According to r2SCAN+rVV10, 1T-VSe2 in P-3m1 has a barrier to sliding of 2.56 meV/Å² and a barrier to sliding, at the harder gap if there are two of 2.56 meV/Å².